First-principles data

Al-on-Ni substitution at the coincidence heterointerface of Pnma NiSi(010) and WC-prototype TaN(0001) with Ta termination, solute occupying an Ni site 1.3 Å from the interface plane, one per 1.42 nm², surface cells matched 5:19, rotated by 7.4°, TaN strained 3.5% and -3% by r2SCAN meta-GGA (remark: not checked against measurements; an idealized interface, with no sites tried inside the TaN) -> segregation energy from substitutional solution in the NiSi bulk (negative when the solute is bound) -1.35 eV
Mo replacing Si at the (101) twin boundary in NiSi with the MnP structure, one solute per 1.01 nm² of GB, occupying the most loosely packed Si site by r2SCAN meta-GGA (remark: not checked against measurements) -> segregation energy from substitutional solution in the NiSi bulk (negative when the solute is bound) -1.24 eV